silylation channel of the gas-phase TaF₅ + SiHCl₃ reaction leading to Ta(SiCl₃)F₄ + HF | r2SCAN-D4//ωB97X-D3(BJ) (remark: not checked against measurements; the saddle lies below the separated products) | enthalpy of activation at 298 K (singlet pathway, from separated reactants): 159.7 kJ mol⁻¹
gas-phase protolysis Ru(EtCp)2 + HCl → Ru(EtCp)Cl + EtCpH, EtCpH: 1-ethylcyclopentadiene | PBE0-D3(BJ)//ωB97X-D3(BJ) (remark: the same calculation in ωB97M-V missed its lab check on activation energies; the saddle lies below the separated products) | enthalpy of activation at 298 K (singlet pathway, from separated reactants): 124.5 kJ mol⁻¹
gas-phase reaction SiH3(NHiPr) → SiH2 + iPrNH2 | ωB97M(2)//PBE0-D3(BJ) (remark: not checked against measurements) | one-step activation enthalpy at 298 K: 289.9 kJ mol⁻¹
MoI₃ + HI abstraction channel of the gas-phase H + MoI₄ reaction | PW6B95-D3(BJ)//ωB97X-D3(BJ) (remark: the same calculation in ωB97M-V missed its lab check on activation energies; a lower saddle may exist) | ΔH‡ for the quartet channel at T = 298 K referenced to the isolated reactants: -61.2 kJ mol⁻¹
gas-phase reaction SiH3Me + H2O → SiH2Me(OH) + H2 | PBE0-D3(BJ) (remark: not checked against measurements; the barrier from the reactants' complex may be much higher) | one-step activation enthalpy at 298 K relative to the separated reactants: 139.8 kJ mol⁻¹ | activation entropy ΔS‡ at 298 K and 1 bar, elementary step, referenced to the isolated reactants: -133 J/(mol K)
gas-phase protolysis Ir(EtCp)(chd) + HCOOH → Ir(HCOO)(chd) + EtCpH, EtCpH: 1-ethylcyclopentadiene, chd: 1,3-cyclohexadiene | ωB97M-V//ωB97X-D3(BJ) (remark: this method missed its lab check on activation energies) | enthalpy of activation at 298 K (singlet pathway, from separated reactants): 144.8 kJ mol⁻¹
gas-phase reaction CH3CH(CH3)NCCH2 → CH3CHCH2 + CH2CNH | RPBE//ωB97M-V (remark: the same calculation in ωB97M-V missed its lab check on main-group barriers) | ΔH‡(298 K), single step: 214.5 kJ mol⁻¹
gas-phase reaction Mo(O)HBr3 → MoOBr2 + HBr | CCSD(T)//ωB97M-V (remark: not checked against measurements; the products need a change of spin) | one-step activation enthalpy at 298 K: 85.4 kJ mol⁻¹
gas-phase reaction SeH(NiPr2) → SeH(NHiPr) + propene | PBE0-D3(BJ) (remark: not checked against measurements) | one-step activation enthalpy at 298 K: 252.9 kJ mol⁻¹ | entropy of activation at 298 K and 1 bar (one step): 2 J/(mol K)
gas-phase reaction SnMe(NMe2)3 + NH3 → SnMe(NH2)(NMe2)2 + HNMe2 | CCSD(T)//PBE0-D3(BJ) (remark: not checked against measurements; the barrier from the reactants' complex may be much higher) | one-step activation enthalpy at 298 K relative to the separated reactants: 47.3 kJ mol⁻¹
gas-phase reaction HfCp(NMe2)3 + H2O → HfCp(NMe2)2(OH) + HNMe2 | r2SCAN-D4//PBE0-D3(BJ) (remark: not checked against measurements; the reactants first form a complex; the barrier from the reactants' complex may be much higher) | one-step activation enthalpy at 298 K relative to the separated reactants: -16.6 kJ mol⁻¹
vapor-phase SiH₂ insertion into a bond of SiF₄ producing SiH₂FSiF₃ | PW6B95-D3(BJ)//ωB97X-D3(BJ) (remark: the same calculation in ωB97M-V missed its lab check on activation energies) | enthalpy of activation at 298 K (singlet pathway, from separated reactants): 2.3 kJ mol⁻¹
gas-phase reaction HfCl3(NiPr2) → HfCl3(NHiPr) + propene | PBE0-D3(BJ) (remark: not checked against measurements) | one-step activation enthalpy at 298 K: 272.4 kJ mol⁻¹ | entropy of activation at 298 K and 1 bar (one step): 18 J/(mol K)
the gas-phase silylation Mo((CH3)3CN)2(N(CH3)2)2 + Si2H6 → Mo((CH3)3CN)2(N(CH3)2)(SiH3) + SiH3N(CH3)2 | ωB97M-V//ωB97X-D3(BJ) (remark: not checked against measurements) | enthalpy of activation at 298 K (singlet pathway, from separated reactants): 65.2 kJ mol⁻¹
gas-phase reaction Zn(OMe)2 + H2O → Zn(OH)(OMe) + MeOH | r2SCAN-D4//PBE0-D3(BJ) (remark: not checked against measurements; the saddle lies below the separated products; the reactants first form a complex; the barrier from the reactants' complex may be much higher) | one-step activation enthalpy at 298 K relative to the separated reactants: -31.9 kJ mol⁻¹
gas-phase reaction SnMe3(OtBu) → SnMe3(OH) + Me2C=CH2 | ωB97M(2)//PBE0-D3(BJ) (remark: not checked against measurements) | one-step activation enthalpy at 298 K: 249.4 kJ mol⁻¹